{"compound": "one Cd atom on a free-standing pristine ZrS₂ monolayer with the octahedral 1T structure", "system": "at the energy maximum along the penetration reaction coordinate", "method": "r²SCAN+rVV10", "remark": "the spin state depends on the k-mesh", "atomic moment of cadmium by Hirshfeld analysis [Bohr magnetons]": 0.01, "total magnetic moment [Bohr magnetons]": 2}
{"compound": "titanium substituted for tungsten at the (114)[11̄0] symmetrical tilt grain boundary in C11b-structured WSi₂", "system": "1 solute atom per 0.82 nm²", "method": "r²SCAN", "remark": "not checked against measurements", "energy change on moving the solute from a substitutional site in bulk WSi₂ to the most stable segregation site [eV]": -0.77}